First-principles data

formula & symmetry & case & theory & remark & surface energy per unit area [J m⁻²] \\
\hline
FeRhTa$_4$ & #124 & (101) surface plane, 5.9 Å thick film & HSE06 & doubtful: it includes the strain energy of another functional's geometry & 2.82 \\
CSiV$_3$ & #62 & (001) surface plane, 22.2 Å thick film & rev-vdW-DF2 & doubtful: it includes the strain energy of another functional's geometry & 2.99 \\
KRbSe$_5$ & #8 & (010) surface plane, 21.0 Å thick film & HSE06 & - & 0.19 \\
Ba$_2$Pt$_3$Zn$_6$ & #189 & (10-10) surface plane, 20.3 Å thick film & r2SCAN & - & 0.72 \\
Bi$_5$Sb$_7$ & #8 & (010) surface plane, 13.2 Å thick film & PBEsol & doubtful: the cells may differ in a second way, such as a distortion that only some of them made, so their differences needn't come from the stated change & 0.42 \\
HSSc & #187 & (11-20) surface plane, 6.9 Å thick film & WC & - & 1.36 \\
HgGeSe & P3m1 & (11-20) surface, 3.9 Å film & WC & doubtful: it includes the strain energy of another functional's geometry & 0.26 \\
C$_4$MoTi$_2$V & #160 & (11-20) surface plane, 6.0 Å thick film & PBEsol & - & 3.37 \\
AsCdNa & #62 & (001) surface plane, 16.0 Å thick film & LDA & doubtful: it includes the strain energy of another functional's geometry & 0.64 \\
MoSi$_4$Ti & #12 & (001) surface plane, 14.1 Å thick film & HSE06 & doubtful: it includes the strain energy of another functional's geometry & 1.39 \\
Au$_4$BiPd$_5$ & #123 & (110) surface plane, 7.1 Å thick film & HSE06 & doubtful: it includes the strain energy of another functional's geometry & 0.92 \\
BaAg2Sn2 & I4/mmm & (100) surface, 7.2 Å film & r2SCAN & - & 0.76 \\
Ni3Fe & P63/mmc & (0001) surface, 4.0 Å film & SCAN+rVV10 & doubtful: it includes the strain energy of another functional's geometry & 2.43 \\
AlIrLa & #62 & (010) surface plane, 4.2 Å thick film & optPBE-vdW & doubtful: it includes the strain energy of another functional's geometry & 1.03 \\
FeO$_2$Pt & #166 & (11-20) surface plane, 8.3 Å thick film & TM & doubtful: it includes the strain energy of another functional's geometry & 1.34 \\
Al$_2$ScSi$_2$ & #164 & (11-20) surface plane, 10.3 Å thick film & r2SCAN & - & 1.15 \\
full-Heusler AuBiSr$_2$ & - & (110) surface plane, 8.3 Å thick film & HSE12s & doubtful: it includes the strain energy of another functional's geometry & 0.52 \\
GeO$_8$Sc$_4$ & #12 & (100) surface plane, 15.1 Å thick film & SevenNet-l3i5+D3(BJ) (machine-learned potential) & - & 1.33 \\
CdSiPAs & Cc & (010) surface, 8.1 Å film & PBEsol+D3 & doubtful: it includes the strain energy of another functional's geometry & 0.90 \\
ClF$_2$GeRb & #11 & (010) surface plane, 15.0 Å thick film & PBEsol & - & 0.15 \\
Al$_5$Ni$_2$TaTi$_2$ & #127 & (100) surface plane, 8.6 Å thick film & PBEsol & - & 1.76 \\
Ca3Ag2 & P4/mbm & (100) surface, 16.0 Å film & PBEsol & - & 0.72 \\
cristobalite-type GeO$_2$ & #92 & (100) surface plane, 7.5 Å thick film & PBEsol & - & 0.40 \\
Pd5Cu4 & I4/mmm & (101) surface, 10.1 Å film & SOGGA & doubtful: it includes the strain energy of another functional's geometry & 2.01 \\
CaMgSb2 & Pmmn & (100) surface, 10.9 Å film & vdW-DF-cx & doubtful: it includes the strain energy of another functional's geometry & 0.94 \\
CaRhZn & #62 & (010) surface plane, 13.1 Å thick film & PET-OMAD-S (machine-learned potential) & - & 1.02 \\
Ca$_2$RuSi$_2$ & #12 & (001) surface plane, 8.8 Å thick film & HSE06 & doubtful: it includes the strain energy of another functional's geometry & 0.98 \\
Cd$_2$MgS$_2$Se & #44 & (100) surface plane, 6.2 Å thick film & r2SCAN & - & 0.52 \\
Pd$_3$Te$_2$ & #63 & (110) surface plane, 3.7 Å thick film & r2SCAN & - & 0.74 \\
Al$_2$Ga$_2$Yb & #139 & (100) surface plane, 8.3 Å thick film & rVV10 & doubtful: it includes the strain energy of another functional's geometry & 0.93 \\
Ti3Cu2 & I4/mmm & (101) surface, 12.0 Å film & LDA & doubtful: it includes the strain energy of another functional's geometry & 2.48 \\
AgInSn$_3$ & #12 & (001) surface plane, 11.6 Å thick film & HSE06 & doubtful: it includes the strain energy of another functional's geometry & 0.44 \\